Q: What does DFT (PBEsol) give for an isolated Ag adatom at the A-type step (square microfacet) of Zr(0001)?
A: The step-foot site energy referenced to the terrace is -0.408 eV.